Calculated properties

With PBEsol ΔSCF on r²SCAN+rVV10 geometries, we obtain for a surface Si atom (bonded to 3 Si, and to N of the adsorbate; 0.2 Å below the adsorbate-free surface's top heavy atom) beside intact adsorbed SiMe3(NMe2) on bare Si(100), with buckled dimers (p(2×2)) (coverage 0.85 per nm²) (remark: its lab check passed, but had no case like this) a core-level Si 2p3/2 binding energy (from the vacuum level of the adsorbate-free surface, calibrated to one measured line) of 105.10 eV and a core-level Si 2p3/2 binding-energy shift (relative to the substrate's own line) of 0.76 eV.
Calculations on a surface Si atom (bonded to 3 O, and to O of the adsorbate; 1.9 Å below the adsorbate-free surface's top heavy atom) beside reacted H2O2 (split into OH (on Si) and CH4O (with CH3 from the slab, with no bond to the surface)) on amorphous SiO2 with 4.1 Si-CH3 groups/nm² (at a coverage of 0.69/nm²) with HSE06 ΔSCF on r²SCAN+rVV10 geometries (remark: its lab check passed, but had no case like this; one small patch, and a learned potential made the glass; other products may be lower) yield a core-level Si 2p3/2 binding energy (from the vacuum level of the adsorbate-free surface, calibrated to one measured line) of 107.78 eV and a core-level Si 2p3/2 binding-energy shift (relative to the substrate's own line) of -0.32 eV.